Calculated properties

With DD-RSH-CAM, we obtain for Mo on In's site in In3AlAs4 (P-43m) (an ordered alloy) (remark: spin-orbit coupling matters here, and is left out; less sure for a partly filled d or f shell) a transition level above valence band (+1/0) of 0.80 eV and a transition level below conduction band (+1/0) of 0.35 eV.
With HSE06, we obtain for N on O's site in amorphous InGaZnO4 (at an O site originally bonded to In at 2.05 Å, In at 2.06 Å, In at 2.12 Å) (remark: a learned potential made the glass; not checked against measurements, and a related check on crystals missed; one site in one model; includes a lasting rearrangement of the glass) a transition level above valence band (+1/-1) of 1.51 eV.
Calculations on F on S's site in free-standing monolayer GaS with dielectric-dependent range-separated hybrid r2SCAN (remark: such values missed their lab check) yield a transition level above valence band (+1/0) of 2.24 eV, a transition level below conduction band (+1/0) of 2.05 eV, a transition level relative to the vacuum level (+1/0) of -5.09 eV, a transition level above valence band (0/-1) of 2.83 eV, a transition level below conduction band (0/-1) of 1.46 eV and a transition level relative to the vacuum level (0/-1) of -4.51 eV.
Calculations on Al on Se's site in free-standing monolayer 2H-WSe2 with rev-vdW-DF2 (remark: such values missed their lab check) yield a transition level above valence band (+1/0) of 0.17 eV, a transition level below conduction band (+1/0) of 1.43 eV, a transition level relative to the vacuum level (+1/0) of -5.15 eV, a transition level above valence band (0/-1) of 0.76 eV, a transition level below conduction band (0/-1) of 0.83 eV and a transition level relative to the vacuum level (0/-1) of -4.55 eV.
With dielectric-dependent range-separated hybrid r2SCAN, we obtain for Y adatom on free-standing monolayer InSe (remark: the same atoms are lower as another defect; such values missed their lab check) a transition level above valence band (+1/0) of 2.03 eV, a transition level below conduction band (+1/0) of 1.15 eV, a transition level relative to the vacuum level (+1/0) of -4.91 eV, a transition level above valence band (0/-1) of 2.62 eV, a transition level below conduction band (0/-1) of 0.56 eV and a transition level relative to the vacuum level (0/-1) of -4.32 eV.
With HSE06, we obtain for a substitutional B impurity at the Hf site (BHf) in hafnium zirconate (P1̄) (an ordered alloy) (remark: the host's gap may be too narrow; not checked against measurements) a transition level above valence band (+3/-1) of 0.98 eV and a transition level below conduction band (+3/-1) of 4.47 eV.
With DD-RSH-CAM, we obtain for Re on La's site in hexagonal La2O3 (P-3m1) (remark: spin-orbit coupling matters here, and is left out; less sure for a partly filled d or f shell; r2SCAN misplaces the host's 4f levels; the host's gap may be too wide) a transition level above valence band (+4/+3) of 2.11 eV, a transition level below conduction band (+4/+3) of 4.17 eV, a transition level above valence band (+3/+2) of 3.10 eV, a transition level below conduction band (+3/+2) of 3.18 eV, a transition level above valence band (+2/0) of 3.80 eV and a transition level below conduction band (+2/0) of 2.48 eV.
Calculations on a Mo interstitial defect (Moᵢ) in sphalerite zinc monoselenide with r2SCAN with HSE06 band edges (remark: a lower state may be missing; less sure for a partly filled d or f shell; an unsure finite-size correction; the host's gap may be too narrow) yield a transition level above valence band (+3/+2) of 0.62 eV and a transition level below conduction band (+3/+2) of 1.80 eV.